Simulation summary

Formula & Space group & Theory & Result \\
\hline
Zn2SbI & I-42d & r²SCAN+rVV10 & calculated minimum direct band gap 1.71 eV \\
CaSc5P4 & P-3m1 & a learned potential, which relaxed it where DFT didn't & equilibrium volume predicted by a machine-learned interatomic potential 21.68 Å³/atom; formation energy (MLIP relaxation, no DFT) -1.260 eV per atom; ΔE_hull from MLFF-only structural relaxation 93 meV/atom \\
Ba₂CaNb₃O₉ & P3̄m1 & r2SCAN & minimum plasma energy over polarizations 4.36 eV; integrated solar absorptance A_sol of an optically flat surface 39 %; Q_LSP (−ε′/ε″) at 633 nm 2.68; reflectance at 633 nm 70 %; visible light transmittance of a film 10 nm thick 91 %; reflectivity difference ΔR between polarisations at λ = 633 nm 3 points \\
CdB₂₆N₂₆ & P321 & r²SCAN+D4 & volume 13.0 Å³/atom \\